IrZn$_{2}$CuO$_{6}$ (space group P2$_{1}$/c) by r²SCAN -> elastic stiffness constant C$_{46}$ 19.9 GPa
AlZnCuMg$_{3}$Y$_{3}$ (space group P$\bar{6}$) by r²SCAN (remark: metallic, and in good metals electrons carry most of the heat) -> B/G 1.91, v$_{l}$ 5.06 km/s, transverse sound velocity 2.81 km/s, average sound velocity 3.13 km/s, θ$_{D}$ 330 K, minimum lattice thermal conductivity κ$_{min}$ 0.74 W/mK